vdW-DF-C09 predicts that Cs2Ag2ZrSe4 (space group C2) (remark: doubtful: it includes the strain energy of another functional's geometry) has an energy relative to the C222 ordering with 100% unlike pairs of 120.6 meV atom⁻¹.